* wurtzite-type AlN with magnesium substituted on 4.17% and zirconium on 4.17% of the cation sites, stress-free, one quasi-random Al44Mg2Zr2N48 cell: r²SCAN+rVV10 mean Born effective charge of Al (perpendicular to c) 2.55 e, mean Born effective charge of Al (along c) 2.71 e, mean Born effective charge of Mg (perpendicular to c) 1.84 e, mean Born effective charge of Mg (along c) 1.94 e, mean Born effective charge of Zr (perpendicular to c) 3.67 e, mean Born effective charge of Zr (along c) 4.14 e
* Cu at the Σ7(321)[-111] symmetric tilt GB in bcc Mo, substituting for Mo, 5.38 solute atoms per nm²: r²SCAN + Landauer transport (remark: this method missed its lab check on pure metals' clean boundaries; may not be converged) specific resistance added to the clean boundary's 0.257 fΩ m², specific resistance 1.02 fΩ m², mean electron reflection probability 54.9 %, Landauer conductance per area 0.5368 ×10¹⁵ S/m²
* near-interface oxygen vacancy in a-SiO2/a-InGaZnO4, structural model 2, 1.3 Å into the amorphous InGaZnO4 from interface 2, total charge +2, reaction: H in the O vacancy + H on a nearby anion → the vacancy + H2: HISS (remark: one path at one site in one model; not checked against measurements) reverse barrier 0.25 eV
* thermal ALD of Al3Sc on Al/Sc-terminated Al3Sc(111) using ScCl3, Al(CH3)2Cl and H2 in sequence, doses: 10 Pa for 2 s then 100 Pa for 10 s then 100 Pa for 10 s, with 5 s purges: a mean-field microkinetic model on optB88-vdW//rev-vdW-DF2 (worse than guessing on published processes) (remark: this model missed its lab check; saturation is unsure, as dense layers rebuild the surface; self-limited growth, with solid C favoured) net Al growth per cycle (400 °C) 2.1 atoms/nm², net Sc growth per cycle (400 °C) 0.66 atoms/nm²